an isolated pair of neutral Ge and As atoms, lowest electronic state found, spin-unrestricted by scalar-relativistic r2SCAN -> ⟨S²⟩(R = 2 Å) 0.76
an isolated pair of neutral Si and As atoms, lowest electronic state found, spin-unrestricted by scalar-relativistic r2SCAN -> ⟨S²⟩(R = 1.1 Å) 0.76, ⟨S²⟩(R = 1.2 Å) 0.76, ⟨S²⟩(R = 1.3 Å) 0.76, ⟨S²⟩(R = 1.4 Å) 0.76, ⟨S²⟩(R = 1.5 Å) 0.76, ⟨S²⟩(R = 1.6 Å) 0.76
isolated V⁰–Te⁰ atom pair, lowest electronic state found, spin-unrestricted by scalar-relativistic r2SCAN -> ⟨S²⟩(R = 0.7 Å) 0.78, ⟨S²⟩(R = 0.8 Å) 0.75, ⟨S²⟩(R = 0.9 Å) 0.75, ⟨S²⟩(R = 1 Å) 0.77, ⟨S²⟩(R = 1.1 Å) 8.77, ⟨S²⟩(R = 1.2 Å) 8.77
isolated K⁰–Ge⁰ atom pair, lowest electronic state found, spin-unrestricted by scalar-relativistic r2SCAN -> ⟨S²⟩(R = 1.1 Å) 0.76, ⟨S²⟩(R = 1.2 Å) 0.76, ⟨S²⟩(R = 1.3 Å) 0.76, ⟨S²⟩(R = 1.4 Å) 0.76, ⟨S²⟩(R = 1.5 Å) 0.76, ⟨S²⟩(R = 1.6 Å) 0.76
isolated C⁰–Zr⁰ atom pair, lowest electronic state found, spin-unrestricted by scalar-relativistic r2SCAN -> ⟨S²⟩(R = 0.9 Å) 2.00, ⟨S²⟩(R = 1 Å) 2.00, ⟨S²⟩(R = 1.1 Å) 0.21, ⟨S²⟩(R = 1.2 Å) 0.00, ⟨S²⟩(R = 1.3 Å) 0.00, ⟨S²⟩(R = 1.4 Å) 0.00
an isolated pair of neutral Sb and Hg atoms, lowest electronic state found, spin-unrestricted by scalar-relativistic r2SCAN -> ⟨S²⟩(R = 2.6 Å) 3.76, ⟨S²⟩(R = 2.8 Å) 3.76, ⟨S²⟩(R = 3 Å) 3.76
isolated V⁰–La⁰ atom pair, lowest electronic state found, spin-unrestricted by scalar-relativistic r2SCAN -> ⟨S²⟩(R = 1.3 Å) 1.00, ⟨S²⟩(R = 1.4 Å) 1.00, ⟨S²⟩(R = 1.5 Å) 1.00, ⟨S²⟩(R = 1.6 Å) 1.00, ⟨S²⟩(R = 1.8 Å) 1.00, ⟨S²⟩(R = 2 Å) 2.11
isolated Tc⁰–Sn⁰ atom pair, lowest electronic state found, spin-unrestricted by scalar-relativistic r2SCAN -> ⟨S²⟩(R = 0.35 Å) 3.77, ⟨S²⟩(R = 0.4 Å) 0.78, ⟨S²⟩(R = 0.45 Å) 1.46, ⟨S²⟩(R = 0.5 Å) 15.77, ⟨S²⟩(R = 0.6 Å) 0.75, ⟨S²⟩(R = 0.7 Å) 0.75
isolated neutral Rh–Rh atom pair, lowest electronic state found, spin-unrestricted by scalar-relativistic r2SCAN -> ⟨S²⟩(R = 0.35 Å) 6.00, ⟨S²⟩(R = 0.4 Å) 2.02, ⟨S²⟩(R = 0.45 Å) 2.02, ⟨S²⟩(R = 0.5 Å) 6.02, ⟨S²⟩(R = 0.6 Å) 2.67, ⟨S²⟩(R = 0.7 Å) 2.14
isolated Si⁰–Se⁰ atom pair, lowest electronic state found, spin-unrestricted by scalar-relativistic r2SCAN -> ⟨S²⟩(R = 1.8 Å) 0.00, ⟨S²⟩(R = 2 Å) 0.00
isolated Ge⁰–La⁰ atom pair, lowest electronic state found, spin-unrestricted by scalar-relativistic r2SCAN -> ⟨S²⟩(R = 1.3 Å) 0.75, ⟨S²⟩(R = 1.4 Å) 0.75, ⟨S²⟩(R = 1.5 Å) 0.75, ⟨S²⟩(R = 1.6 Å) 0.75, ⟨S²⟩(R = 1.8 Å) 0.75, ⟨S²⟩(R = 2 Å) 0.76
isolated Rh⁰–Hg⁰ atom pair, lowest electronic state found, spin-unrestricted by scalar-relativistic r2SCAN -> ⟨S²⟩(R = 2.6 Å) 3.76
isolated F⁰–Zn⁰ atom pair, lowest electronic state found, spin-unrestricted by scalar-relativistic r2SCAN -> ⟨S²⟩(R = 1 Å) 0.75, ⟨S²⟩(R = 1.1 Å) 0.75, ⟨S²⟩(R = 1.2 Å) 0.75, ⟨S²⟩(R = 1.3 Å) 0.75, ⟨S²⟩(R = 1.4 Å) 0.75, ⟨S²⟩(R = 1.5 Å) 0.75
isolated Sr⁰–La⁰ atom pair, lowest electronic state found, spin-unrestricted by scalar-relativistic r2SCAN -> ⟨S²⟩(R = 0.35 Å) 0.76, ⟨S²⟩(R = 0.4 Å) 0.75, ⟨S²⟩(R = 0.45 Å) 0.75, ⟨S²⟩(R = 0.5 Å) 0.76, ⟨S²⟩(R = 0.6 Å) 3.76, ⟨S²⟩(R = 0.7 Å) 3.76
isolated Cr⁰–Ta⁰ atom pair, lowest electronic state found, spin-unrestricted by scalar-relativistic r2SCAN -> ⟨S²⟩(R = 0.3 Å) 3.76, ⟨S²⟩(R = 0.35 Å) 3.76, ⟨S²⟩(R = 0.4 Å) 3.76, ⟨S²⟩(R = 0.45 Å) 0.76, ⟨S²⟩(R = 0.5 Å) 0.75, ⟨S²⟩(R = 0.6 Å) 0.75
isolated Li⁰–F⁰ atom pair, lowest electronic state found, spin-unrestricted by scalar-relativistic r2SCAN -> ⟨S²⟩(R = 1.2 Å) 0.00
isolated Na⁰–La⁰ atom pair, lowest electronic state found, spin-unrestricted by scalar-relativistic r2SCAN -> ⟨S²⟩(R = 1.1 Å) 6.00, ⟨S²⟩(R = 1.2 Å) 2.21, ⟨S²⟩(R = 1.3 Å) 2.20, ⟨S²⟩(R = 1.4 Å) 2.21, ⟨S²⟩(R = 1.5 Å) 2.34, ⟨S²⟩(R = 1.6 Å) 2.28
isolated Cd⁰–W⁰ atom pair, lowest electronic state found, spin-unrestricted by scalar-relativistic r2SCAN -> ⟨S²⟩(R = 0.4 Å) 3.04, ⟨S²⟩(R = 0.45 Å) 2.05, ⟨S²⟩(R = 0.5 Å) 2.01, ⟨S²⟩(R = 0.6 Å) 6.01, ⟨S²⟩(R = 0.7 Å) 2.03, ⟨S²⟩(R = 0.8 Å) 2.02
isolated P⁰–Sr⁰ atom pair, lowest electronic state found, spin-unrestricted by scalar-relativistic r2SCAN -> ⟨S²⟩(R = 0.2 Å) 0.75, ⟨S²⟩(R = 0.25 Å) 0.75, ⟨S²⟩(R = 0.3 Å) 0.75, ⟨S²⟩(R = 0.35 Å) 0.75, ⟨S²⟩(R = 0.4 Å) 0.75, ⟨S²⟩(R = 0.45 Å) 0.75
isolated Nb⁰–I⁰ atom pair, lowest electronic state found, spin-unrestricted by scalar-relativistic r2SCAN -> ⟨S²⟩(R = 0.8 Å) 0.00, ⟨S²⟩(R = 0.9 Å) 0.00, ⟨S²⟩(R = 1 Å) 2.01, ⟨S²⟩(R = 1.1 Å) 2.01, ⟨S²⟩(R = 1.2 Å) 0.00, ⟨S²⟩(R = 1.3 Å) 0.00
isolated C⁰–Au⁰ atom pair, lowest electronic state found, spin-unrestricted by scalar-relativistic r2SCAN -> ⟨S²⟩(R = 1.1 Å) 0.75, ⟨S²⟩(R = 1.2 Å) 0.75, ⟨S²⟩(R = 1.3 Å) 0.76, ⟨S²⟩(R = 1.4 Å) 0.76, ⟨S²⟩(R = 1.5 Å) 0.76, ⟨S²⟩(R = 1.6 Å) 0.76
an isolated pair of neutral Ge and Sn atoms, lowest electronic state found, spin-unrestricted by scalar-relativistic r2SCAN -> ⟨S²⟩(R = 0.7 Å) 2.00, ⟨S²⟩(R = 0.8 Å) 0.00, ⟨S²⟩(R = 0.9 Å) 0.00, ⟨S²⟩(R = 1 Å) 0.00, ⟨S²⟩(R = 1.1 Å) 0.00, ⟨S²⟩(R = 1.2 Å) 0.00
an isolated pair of neutral He and Hg atoms, lowest electronic state found, spin-unrestricted by scalar-relativistic r2SCAN -> ⟨S²⟩(R = 0.35 Å) 2.00, ⟨S²⟩(R = 0.4 Å) 2.00, ⟨S²⟩(R = 0.45 Å) 0.00, ⟨S²⟩(R = 0.5 Å) 0.00, ⟨S²⟩(R = 0.6 Å) 0.00, ⟨S²⟩(R = 0.7 Å) 0.00
an isolated pair of neutral He and Sc atoms, lowest electronic state found, spin-unrestricted by scalar-relativistic r2SCAN -> ⟨S²⟩(R = 0.05 Å) 8.75, ⟨S²⟩(R = 0.07 Å) 8.75, ⟨S²⟩(R = 0.1 Å) 8.75, ⟨S²⟩(R = 0.125 Å) 8.75, ⟨S²⟩(R = 0.15 Å) 3.75, ⟨S²⟩(R = 0.2 Å) 3.75
an isolated pair of neutral Sc and Zr atoms, lowest electronic state found, spin-unrestricted by scalar-relativistic r2SCAN -> ⟨S²⟩(R = 0.6 Å) 0.76, ⟨S²⟩(R = 0.7 Å) 0.76, ⟨S²⟩(R = 0.8 Å) 0.76, ⟨S²⟩(R = 0.9 Å) 0.75, ⟨S²⟩(R = 1 Å) 3.76, ⟨S²⟩(R = 1.1 Å) 3.76
isolated Si⁰–Hg⁰ atom pair, lowest electronic state found, spin-unrestricted by scalar-relativistic r2SCAN -> ⟨S²⟩(R = 0.25 Å) 0.00, ⟨S²⟩(R = 0.3 Å) 0.00, ⟨S²⟩(R = 0.35 Å) 0.00, ⟨S²⟩(R = 0.4 Å) 0.00, ⟨S²⟩(R = 0.45 Å) 0.00, ⟨S²⟩(R = 0.5 Å) 0.00
an isolated pair of neutral Be and Tl atoms, lowest electronic state found, spin-unrestricted by scalar-relativistic r2SCAN -> ⟨S²⟩(R = 0.15 Å) 0.76, ⟨S²⟩(R = 0.2 Å) 0.76, ⟨S²⟩(R = 0.25 Å) 0.76, ⟨S²⟩(R = 0.3 Å) 0.76, ⟨S²⟩(R = 0.35 Å) 0.76, ⟨S²⟩(R = 0.4 Å) 0.76
isolated Zn⁰–Hg⁰ atom pair, lowest electronic state found, spin-unrestricted by scalar-relativistic r2SCAN -> ⟨S²⟩(R = 1.4 Å) 0.00, ⟨S²⟩(R = 1.5 Å) 0.00, ⟨S²⟩(R = 1.6 Å) 0.00, ⟨S²⟩(R = 1.8 Å) 0.00, ⟨S²⟩(R = 2 Å) 0.00, ⟨S²⟩(R = 2.2 Å) 0.00
isolated He⁰–Se⁰ atom pair, lowest electronic state found, spin-unrestricted by scalar-relativistic r2SCAN -> ⟨S²⟩(R = 0.7 Å) 0.00, ⟨S²⟩(R = 0.8 Å) 0.00, ⟨S²⟩(R = 0.9 Å) 0.00, ⟨S²⟩(R = 1 Å) 0.00, ⟨S²⟩(R = 1.1 Å) 0.00, ⟨S²⟩(R = 1.2 Å) 0.00
an isolated pair of neutral N and Au atoms, lowest electronic state found, spin-unrestricted by scalar-relativistic r2SCAN -> ⟨S²⟩(R = 1.8 Å) 2.02
isolated Rh⁰–Os⁰ atom pair, lowest electronic state found, spin-unrestricted by scalar-relativistic r2SCAN -> ⟨S²⟩(R = 0.9 Å) 3.80, ⟨S²⟩(R = 1 Å) 3.78, ⟨S²⟩(R = 1.1 Å) 0.76, ⟨S²⟩(R = 1.2 Å) 0.76, ⟨S²⟩(R = 1.3 Å) 0.76, ⟨S²⟩(R = 1.4 Å) 0.76
isolated Re⁰–Au⁰ atom pair, lowest electronic state found, spin-unrestricted by scalar-relativistic r2SCAN -> ⟨S²⟩(R = 1 Å) 6.01, ⟨S²⟩(R = 1.1 Å) 6.01, ⟨S²⟩(R = 1.2 Å) 2.01, ⟨S²⟩(R = 1.3 Å) 2.01, ⟨S²⟩(R = 1.4 Å) 2.02, ⟨S²⟩(R = 1.5 Å) 2.01